First-principles data

Compound, Symmetry, Case, Method, Remark, Density of states within about 0.2 eV of the Fermi energy [states/eV per atom]
In3AuAl3Ge2, #189, -, HSE06 hybrid DFT, doubtful, 0.314
Cd5Sn3, P4/mmm, on the lattice of In5Sn3, r2SCAN meta-GGA, doubtful, 0.424